Computed values

rev-vdW-DF2 run on dissociation of SiClF3* into SiF3* and Cl* on the Si-terminated HfSi(210) surface (lattice parameters b < c < a) finished: Si-Cl distance in the transition state (breaking bond) = 2.08 Å, magnitude of the transition state's imaginary frequency (rigid slab) = 74 cm-1, net Bader charge on the adsorbate in the transition state = -0.30 e, zero-point correction to the forward barrier = -0.02 eV
rev-vdW-DF2 run on the reaction SiH2Cl2* → SiH2Cl* + Cl* on Si-terminated NiSi2(111) precovered with 15.6 Ni per nm², 1.15 nm² cell finished: Si-Cl distance in the transition state (breaking bond) = 2.65 Å, magnitude of the transition state's imaginary frequency (rigid slab) = 117 cm-1, net Bader charge on the adsorbate in the transition state = -0.35 e, zero-point correction to the forward barrier = -0.02 eV
rev-vdW-DF2 run on Si2Cl6* → SiCl2SiCl3* + Cl* on the Ni-terminated (100) surface of δ-Ni2Si (b < a < c setting) with 3.8 CO/nm² preadsorbed, in-plane cell area 1.05 nm² (remark: the layer rearranges into a higher form than its reference, and a lower one may exist; DFT didn't follow the whole path) finished: Si-Cl distance in the transition state (breaking bond) = 2.12 Å, magnitude of the transition state's imaginary frequency (rigid slab) = 102 cm-1, net Bader charge on the adsorbate in the transition state = -0.08 e, zero-point correction to the forward barrier = -0.01 eV
rev-vdW-DF2 run on SiH3Cl(a) → SiH3(a) + Cl(a) on Si-terminated t-MoSi2(112) predosed to a coverage of 6.5 Br atoms/nm², in-plane cell area 1.24 nm² (remark: the layer has a lower arrangement that the search missed; the barrier may be too high, as the path starts above the reactants' lowest state; the surface itself rearranges; the layer rearranges into a higher form than its reference, and a lower one may exist) finished: Si-Cl distance in the transition state (breaking bond) = 2.35 Å, magnitude of the transition state's imaginary frequency (rigid slab) = 214 cm-1, net Bader charge on the adsorbate in the transition state = -0.18 e, zero-point correction to the forward barrier = -0.03 eV
rev-vdW-DF2 run on surface reaction Si2Cl6(a) → SiCl2SiCl3(a) + Cl(a) on the Si termination of TaSi2(10-12) in the presence of 11.8 preadsorbed Si atoms per nm², in-plane cell area 1.53 nm² finished: Si-Cl distance in the transition state (breaking bond) = 2.16 Å, magnitude of the transition state's imaginary frequency (rigid slab) = 68 cm-1, net Bader charge on the adsorbate in the transition state = -0.35 e, zero-point correction to the forward barrier = -0.02 eV
rev-vdW-DF2 run on SiCl3F(ads) → SiCl2F(ads) + Cl(ads) on CoSi2(110) with mixed Co/Si termination finished: Si-Cl distance in the transition state (breaking bond) = 2.14 Å, magnitude of the transition state's imaginary frequency (rigid slab) = 97 cm-1, net Bader charge on the adsorbate in the transition state = -0.20 e, zero-point correction to the forward barrier = -0.03 eV